Computed values

| formula | symmetry | system | method | remark | result | observed |
|---|---|---|---|---|---|---|
| cubic BiInCs₂I₆ | Fm3̄m | +3% biaxial strain parallel to (111) | PET-OMAD-S (machine-learned potential) | - | volume per atom 48.2 Å³/atom | - |
| SiO2 | Cc | +0.75% biaxial strain in the (001) plane | DFT (PBEsol) | - | conduction-band effective mass 0.56 m₀ | SiO2 (amorphous): electron mass = 0.5 m_e (film, tunnelling effective mass, thermally grown thin oxide, Fowler-Nordheim tunnelling) |
| hexagonal Ge2Sb2Te5 | P-3m1 | +4.5% shear strain between [1-100] and [0001] | r²SCAN+rVV10 | - | mean NN distance 2.927 Å; shortest Sb nearest-neighbour distance 2.992 Å; longest center-to-vertex distance in the Sb coordination polyhedron 3.164 Å | - |
| YSiTe3 | P-31m | - | HSE06+D3 | - | unit cell dimension a 7.235 Å; lattice parameter c 7.436 Å; D_calc 4.924 g/cm3; mean NN distance 2.587 Å | - |
| Ba2La2Cu2Se3S3 | Pm | +3% biaxial strain in the (001) plane | DFT (PBEsol) | - | conduction-band effective mass 0.65 m₀ | - |
| wurtz-kesterite FeAg₂SiS₄ | - | parallel spins | AM05 | - | net magnetic moment μ 0.50 Bohr magnetons per atom | - |
| hexagonal Pt₅Ta | P6̄2m | keeping the TaAu₅ lattice | r2SCAN meta-GGA | - | mean NN distance 2.866 Å; mean bond length between the Pt site and its 12 nearest neighbours 2.907 Å | - |
| LiScPb2O6 | P-31m | - | DFT (PBEsol) | - | computed minimum direct energy gap 1.571 eV | - |
| tetragonal Cd₄SSe₂Te | P4/mmm | - | DFT (PBEsol) | - | lowest ω_opt(Γ) (< 0 if imaginary) 18.26 cm-1 | - |
| tetragonal Cu₅HgPt₄ | P4/mmm | - | OFR2 | doubtful: it includes the strain energy of another functional's geometry | heat of formation -0.07 eV atom⁻¹ | - |
| tetragonal YGe₂ | I4₁/amd | - | r²SCAN+SOC | - | N(E) within ~0.2 eV of EF 0.324 states/eV per atom | - |
| Mn8Sn | I4/mmm | - | DFT (PBEsol) | without LO-TO splitting | top zone-centre optical mode 330 cm-1 | - |
| rhombohedral polonium | - | - | optB88-vdW | doubtful | bulk modulus 46 GPa | - |
| tetragonal BiAlCo₂Ta₂ | I4̄2d | - | DD-PBE0 | - | computed Eg 1.12 eV | - |
| cubic MnUBa₂O₆ | Fm3̄m | - | HSE06 hybrid DFT | doubtful: it includes the strain energy of another functional's geometry | heat of formation -3.04 eV atom⁻¹ | - |
| B11 TiAu | P4/nmm | +3% biaxial strain in the (110) plane | HSE06 hybrid DFT | - | computed Eg 0.00 eV | - |
| Cr4AgZnO8 | F-43m | - | DFT (PBEsol) | without LO-TO splitting | top zone-centre optical mode 684 cm-1 | - |
| C2H5N7O4 | P21/c | at 1 GPa | DD-PBE0 | - | computed Eg 4.57 eV | - |
| orthorhombic AlAg₂ | Pmmn | -1% biaxial strain parallel to (001) | HSE06 hybrid DFT | - | N(E) within ~0.2 eV of EF 0.287 states/eV per atom | - |
| Mg2LaTaO6 | R-3 | - | r2SCAN meta-GGA | - | volume per atom 12.8 Å³/atom | - |
| monoclinic C₈H₆Te₂ | P2₁/c | - | HSE06+D3 | doubtful | direction-averaged hole mass mh (harmonic mean) 1.512 m₀ | - |
| tetragonal FeYC₂ | P4/nmm | keeping the LuFeC₂ lattice | r2SCAN meta-GGA | - | N(E) within ~0.2 eV of EF 0.426 states/eV per atom; spin polarisation near the Fermi level -23.78 %; largest local magnetic moment (spin contribution) 1.985 μ_B | - |
| monoclinic Li₃SbO₄ (lithium orthoantimonate) | C2/m | - | optPBE-vdW | - | lowest ω_opt(Γ) (< 0 if imaginary) 198.1 cm-1 | - |
| cubic ZrO2 | Fm-3m | - | HSE06 hybrid DFT | - | heat of formation -3.60 eV atom⁻¹ | ZrO2 (monoclinic, P21/c): formation enthalpy = -1100.6 kJ/mol (298 K) |